Al$_3$Sc (scandium trialuminide) [Pm$\bar{3}$m], Fe at the Al position | PBEsol + defect scattering theory (remark: not checked against measurements; the functionals differ widely) | residual resistivity in the dilute limit 16.5 μΩ cm per at.%
RuAl (ruthenium aluminide) [Pm$\bar{3}$m], interstitial N | RPBE + defect scattering theory (remark: not checked against measurements) | residual resistivity in the dilute limit 3.94 μΩ cm per at.%